Computed values

Crystal & Theory & Remark & Static dielectric constant \\
\hline
amorphous Y0.3Ta0.26Ti0.26Al0.18O1.89 & r2SCAN & a learned potential made the glass & 19.0 \\
amorphous Zn0.46Sn0.23Si0.17W0.14O1.68 & r2SCAN & a learned potential made the glass & 12.0 \\
amorphous SiLaZrOxNy (Si:La:Zr = 58:28:14, O:N = 93:7) & r2SCAN & a learned potential made the glass & 12.7 \\
amorphous Si67Sr24B9 oxynitride with 20% N & r2SCAN & a learned potential made the glass & 6.94 \\
amorphous Al54Ca23Si23 oxide & r2SCAN & a learned potential made the glass & 7.89 \\
amorphous In74Mg26 oxide & r2SCAN & a learned potential made the glass & 14.3 \\
amorphous silicon yttrium strontium oxide (Y/(Si+Y+Sr) = 0.13, Sr/(Si+Y+Sr) = 0.11) & r2SCAN & a learned potential made the glass & 6.38 \\
amorphous In0.91Zn0.09O1.45 & r2SCAN & a learned potential made the glass & 15.7 \\
amorphous Sn0.7In0.2Zn0.1O1.8 & r2SCAN & a learned potential made the glass & 15.1 \\
amorphous Al0.38B0.37Si0.25O1.625 & r2SCAN & a learned potential made the glass & 5.22 \\
amorphous Sn0.58Mg0.2In0.16W0.06O1.78 & r2SCAN & a learned potential made the glass & 14.5 \\
amorphous SiZrLaOxNy (Si:Zr:La = 66:19:15, O:N = 65:35) & r2SCAN & a learned potential made the glass & 12.4 \\
amorphous In0.59Al0.23Zr0.18O1.59 & r2SCAN & a learned potential made the glass & 16.7 \\
amorphous SiBBaOxNy (Si:B:Ba = 84:10:6, O:N = 32:68) & r2SCAN & a learned potential made the glass & 7.40 \\
amorphous Si0.52La0.35Al0.13O1.76 & r2SCAN & a learned potential made the glass & 11.3 \\
amorphous Ta72Zr23Nb5 oxide & r2SCAN & a learned potential made the glass & 18.1 \\